| crystal | case | functional | remark | result |
|---|---|---|---|---|
| otherwise adsorbate-free Si(001) 2×1 surface with one P atom in the subsurface directly under the adsorption site | reaction H* + H* → H2(g) (recombinative desorption) at neighbouring atoms of two dimers in one row (Si-H and Si-H), surface cell area 2.36 nm² | r²SCAN+rVV10 | not checked against measurements; a bare dimer is flat rather than buckled in some state | energy of reaction to the separated products 2.06 eV; ΔE_rxn (adsorbed products, before desorption) 2.23 eV |
| vapor-phase ligand metathesis of SnCl4 with AlI3 giving SnCl3I and AlClI2 | - | PBE0-D3(BJ) on a saddle from the learned potential OrbMol-v2 | not checked against measurements; DFT didn't confirm this saddle | relative electronic energy ΔE of the singlet TS (separated reactants as zero) -45.6 kJ mol⁻¹ |